Calculated properties

Task: estimate the DFT-HSE06 result for defect chalcopyrite mercury gallium telluride.
Answer: calculated band gap 1.47 eV

Task: estimate the DFT-HSE06 result for CaPb2P2 (P63/mmc, hexagonal).
Answer: calculated band gap 0.53 eV

Task: estimate the DFT-r2SCAN result for ScRh2Be3 (P6/mmm, hexagonal).
Answer: volume 12.8 Å³ per atom

Task: estimate the DFT-r2SCAN result for NaLi3SiO4 (I4/m, tetragonal) (remark: without LO-TO splitting).
Answer: highest zone-center phonon 970 cm⁻¹

Task: estimate the r²SCAN+rVV10 result for CaZnAsF (P4/nmm, tetragonal) (temperature: 300).
Answer: lattice thermal conductivity in its best direction at 300 K by the Boltzmann equation in r2SCAN 4.85 W/(m K), lattice thermal conductivity in r2SCAN with dispersion forces at 300 K in the worst direction 2.84 W/(m K), ratio of the lattice thermal conductivity in r2SCAN with dispersion forces at 300 K in the best direction to that in the worst 1.7, mean lattice thermal conductivity with one isotope of each element at 300 K by the Boltzmann equation in r2SCAN 4.22 W/(m K), mean width of the phonons, as a share of their frequency, in r2SCAN with dispersion forces at 300 K 2.1 % and share of the lattice thermal conductivity that is tunnelling between modes at 300 K by the Boltzmann equation in r2SCAN 5 %

Q: What does r²SCAN, of the electrons alone, at long wavelengths give for SnICl (P21/c, monoclinic)?
A: The birefringence is 0.093 and the refractive index is 2.402.

Task: estimate the DFT-r2SCAN result for LiSrCo4Si4 (P4/mmm, tetragonal).
Answer: density 4.87 g/cm³, energy above competing phases 87 meV/atom, cohesive energy 4.45 eV/atom and states at Fermi level 0.40 per eV per atom

Task: estimate the r²SCAN, of the electrons alone, at long wavelengths result for LiScSe2 (P3m1).
Answer: refractive index 2.484 and birefringence 0.486

Task: estimate the DFT-r2SCAN result for Ba6InN2 (P-6m2, hexagonal).
Answer: density 4.38 g/cm³, energy above competing phases 16 meV/atom, cohesive energy 3.21 eV/atom and states at Fermi level 0.63 per eV per atom

Task: estimate the DFT-HSE06 result for ThPN (Cmcm, orthorhombic).
Answer: formation energy -1.42 eV per atom

Q: What does r²SCAN, from the Fermi surface give for MnPdAs (P-62m)?
A: The mean plasma frequency is 3.38 eV.

Task: estimate the PBEsol, from the optical spectrum result for CaBC7 (P-6m2) (wavelength: 633, thickness: 10).
Answer: plasma energy of the free electrons 3.97 eV

Q: What does an independent-particle absorption spectrum (r²SCAN+D4, shifted to HSE06's gap) give for HfTi2Se3S3 (R3)?
A: The electronic permittivity by independent particles is 13.24, the spread of the onset of absorption between polarisations is 0.46 eV, the absorption coefficient at 1550 nm is 0.00 per μm and the calculated height of the onset of absorption above the band gap is 0.51 eV.

Q: What does DFT-r2SCAN give for CaCu5-type YCu5?
A: The density is 7.74 g/cm³, the energy above competing phases is -34 meV/atom, the cohesive energy is 4.13 eV/atom and the states at Fermi level is 0.47 per eV per atom.

Task: estimate the r²SCAN, with a core hole result for TlZrN2 (P63/mmc, hexagonal) (element: Zr).
Answer: mean Zr 3d5/2 binding energy with a core hole 179.10 eV and range of the Zr 3d5/2 binding energies over the sites 0.00 eV

Task: estimate the r²SCAN, averaged at 300 K result for Mn2In2O7 (Fd-3m).
Answer: mean hole mass 3.36 mₑ

Q: What does r²SCAN+rVV10 give for BaLuTe2 (R-3m)?
A: The formation energy is -1.69 eV per atom.

Q: What does r²SCAN+rVV10 give for Mg3ZrN (P3m1, trigonal)?
A: The formation energy is -0.72 eV per atom.

Task: estimate the DFT-r2SCAN result for RhIrB2 (P-6m2, hexagonal).
Answer: calculated band gap 0.00 eV

Task: estimate the derived from r²SCAN+U and from harmonic phonons (PBEsol) result for CoF2 (P42/mnm).
Answer: harmonic heat capacity per volume at 298 K by PBEsol 3.08 MJ/(m³·K)

Task: estimate the DFT-r2SCAN result for Rb2SnO2 (P21/m).
Answer: magnetic moment 0.00 μB per atom

Task: estimate the DFT-r2SCAN result for laurionite-type lead hydroxyiodide.
Answer: formation energy -1.05 eV per atom

Task: estimate the DFT-HSE06 result for K2HgSnTe4 (I-42m, tetragonal).
Answer: calculated band gap 1.10 eV

Q: What does DFT-r2SCAN give for NbBeH (Cmcm, orthorhombic)?
A: The density is 6.12 g/cm³, the energy above competing phases is -94 meV/atom, the cohesive energy is 4.55 eV/atom and the states at Fermi level is 0.13 per eV per atom.

Q: What does r²SCAN+rVV10 give for RhAsS (Pmn21, orthorhombic)?
A: The formation energy is -0.73 eV per atom.

Q: What does DFT-r2SCAN give for ThOsP (I41md)?
A: The magnetic moment is 0.00 μB per atom.

Q: What does PET-MAD, harmonic (on a structure that the potential relaxed and DFT didn't) give for AuICl2 (P3121, trigonal)?
A: The lowest optical phonon at Γ (negative if imaginary) by a learned potential is 13 cm⁻¹, the highest phonon at Γ without the LO shift by a learned potential is 341 cm⁻¹, the lowest phonon among the waves that double the cell (negative if imaginary) by a learned potential is 1 cm⁻¹, the most imaginary phonon (negative, or 0 if there is none) by a learned potential is 0 cm⁻¹, the top of the phonon spectrum by a learned potential is 342 cm⁻¹ and the mean phonon frequency by a learned potential is 129 cm⁻¹.

Task: estimate the DFT-r2SCAN result for Hf2SnB2 (P-6m2).
Answer: phonon-limited resistivity at 300 K 8.4 μΩ cm

Task: estimate the DFT-PBEsol result for trigonal BaSi2 (P-3m1).
Answer: mean linear thermal expansion at 300 K in the full quasi-harmonic approximation by PBEsol 11.3 10⁻⁶/K and share of the other modes' expansion at 300 K that stiffening modes cancel, by PBEsol 1 %
As measured, BaSi2 (Pnma) has a linear thermal expansion coefficient of 8.2 10⁻⁶/K (293 to 923 K).

Task: estimate the r²SCAN, of the electrons alone result for NH4Na2I3 (Imm2, orthorhombic).
Answer: refractive index 1.732 and birefringence 0.002

Task: estimate the DFT-HSE06 result for Tl2HgSnS4 (I-42m, tetragonal).
Answer: magnetic moment 0.00 μB per atom

Q: What does r²SCAN+rVV10 give for Na4BaTe2 (Pm, monoclinic)?
A: The formation energy is -1.03 eV per atom.